Computed values

Crystal	Symmetry	Theory	Calculated Kane energy parameter of the lowest vertical band-to-band transition [eV]
MgZn3Se4	I-42m	r²SCAN+rVV10	12.44
Bi3AsSe3	P21/m	r²SCAN	1.70